| Compound | Space group | System | Method | Result |
|---|---|---|---|---|
| Sr$_2$La$_2$CoW$_2$O$_{12}$ | R-3m | - | r2SCAN+U | Δa/a (%) per 1% ΔV/V 0.30; % change in c per 1% change in cell volume 0.40 |
| ScAlTeO$_6$ | P-31c | 600 K | DFT-r2SCAN | a-axis κ$_{ph}$ within one 100 nm crystallite 5.2 W m-1 K-1; lattice thermal conductivity along the b axis within a single 100 nm grain 5.2 W m-1 K-1; intragrain lattice thermal conductivity along c for a grain size of 100 nm 3.8 W m-1 K-1 |
| stannite Cu$_2$BeSnS$_4$ | - | electrons | HSE06 with spin–orbit coupling | absolute Seebeck coefficient S(T = 300 K) at doping level N = 1e+18 cm⁻³ -323 μV/K; absolute Seebeck coefficient S(T = 300 K) at doping level N = 1e+19 cm⁻³ -149 μV/K; absolute Seebeck coefficient S(T = 300 K) at doping level N = 1e+20 cm⁻³ -88 μV/K; absolute Seebeck coefficient S(T = 300 K) at doping level N = 1e+21 cm⁻³ -28 μV/K |
| RbGdO$_2$ | R-3m | - | DFT-HSE06 | clamped-ion dielectric permittivity ε(∞) 3.41; refraction index 1.85; optical anisotropy Δn 0.112; R (below E$_g$) 0.088; electronic polarisability 7.53 Å³ per formula unit |
| BaSr$_2$Ca$_2$F$_{10}$ | I4/mmm | - | DFT-r2SCAN | Ba phonon band center 119 cm⁻¹; Sr phonon band center 153 cm⁻¹; Ca phonon band center 202 cm⁻¹; F phonon band center 249 cm⁻¹ |
| Ca$_2$NbN$_3$ | Cmc2$_1$ | 600 K | DFT-r2SCAN | phononic part of the thermal conductivity 7.9 W m-1 K-1; monoisotopic lattice thermal conductivity 7.9 W m-1 K-1; κ$_{ph}$ with boundary scattering for 100 nm grains 5.5 W m-1 K-1; lattice heat diffusivity 3.3 mm²/s; C$_V$ 2.38 MJ/(m³ K); heat-capacity-weighted mean anharmonic linewidth relative to frequency (%) 2.7 |
| CdCl$_2$ | R-3m | - | r2SCAN+rVV10 | r.m.s. amplitude of thermal vibration of Cd along the c-axis at T = 298 K 0.187 Å; Cd RMS displacement ⊥ c at 298 K 0.115 Å; r.m.s. amplitude of thermal vibration of Cl along the c-axis at T = 298 K 0.143 Å; Cl RMS displacement ⊥ c at 298 K 0.132 Å |
| Ag$_6$TaNbS$_8$ | P-4m2 | 300 K | r2SCAN+rVV10 | size of cubic forces relative to harmonic forces in per cent for classical thermal motion 20; percent 4-phonon contribution to τ⁻¹ of heat-carrying phonons 39; percent of lattice heat conduction due to interband phonon tunneling 7 |
| Ba$_2$MgBi$_2$ | Cmc2$_1$ | holes | HSE06 with spin–orbit coupling | absolute Seebeck coefficient S(T = 600 K) at doping level N = 1e+18 cm⁻³ 469 μV/K; absolute Seebeck coefficient S(T = 600 K) at doping level N = 1e+19 cm⁻³ 322 μV/K; absolute Seebeck coefficient S(T = 600 K) at doping level N = 1e+20 cm⁻³ 156 μV/K; absolute Seebeck coefficient S(T = 600 K) at doping level N = 1e+21 cm⁻³ 32 μV/K |
| ZrCuSiAs-type LaMnAsO | - | - | DFT-r2SCAN | specific heat at constant volume at 298 K 0.317 J/g·K |
| barite-type RbClO$_4$ | - | - | DFT-r2SCAN | frequency of the strongest IR mode 1080 cm⁻¹; I$_{IR}$ of the strongest band 638 km/mol; summed IR intensity ΣI_IR 2069 km/mol; maximum polar-mode LO frequency ω$_{LO}$ 1194 cm⁻¹ |
| BiIn$_3$Te$_2$ | I4/mmm | - | DFT-r2SCAN | ρ (I ∥ a) at 300 K 21 μΩ-cm; resistivity ρ$_c$ at T = 300 K 35 μΩ-cm |